Crystal  Symmetry  Method  Result
P42/mnm SnO2(110) on Immm Rb2PtS2(013), fit 3  -  r2SCAN+rVV10  work of separation 1.03 J/m^2; shortest interatomic distance across the interface 1.65 Å; interfacial dipole energy 2.59 eV
cubic KZnF3(100)/tetragonal MgF2(100) heterointerface  -  r2SCAN+rVV10 with HSE06 band edges  valence-band offset (KZnF3 minus MgF2) 1.94 eV; conduction-band offset (KZnF3 minus MgF2) -1.31 eV
InAs/AlAs0.25Sb0.75 heterojunction, (001) orientation, at the in-plane lattice constant of In0.75Al0.25As  -  HSE06 + SOC  conduction-band offset (AlAs0.25Sb0.75 minus InAs) 1.19 eV; valence-band offset (InAs minus AlAs0.25Sb0.75) -0.0842 eV; computed band gap of InAs 0.316 eV; computed band gap of AlAs0.25Sb0.75 1.42 eV
Hf4Ta2GaC5  P63/mmc  r²SCAN  net magnetic moment μ 0.0 μB per atom